First-principles data

When the reaction CH3NH2* → CH3NH* + H* on Mo(111) is calculated with r²SCAN+rVV10//rev-vdW-DF2 (remark: not checked against measurements), the reaction energy at infinite separation of the adsorbed species is -0.80 eV.